Calculated properties

Task: estimate the HSE06 hybrid DFT result for TaAu (No. 67).
Answer: electronic density of states near the Fermi level (within about 0.2 eV) 0.568 states/eV per atom, average band velocity magnitude at EF 5.626 10⁵ m/s, G_VRH 37.89 GPa, isotropic Young's modulus in the Voigt–Reuss–Hill (VRH) scheme 106.3 GPa, Poisson's ratio (Voigt–Reuss–Hill average) 0.403 and longitudinal sound speed in the polycrystalline material 3.618 km/s

Task: estimate the r2SCAN meta-GGA result for V4SnN2O (No. 187).
Answer: electronic density of states near the Fermi level (within about 0.2 eV) 0.796 states/eV per atom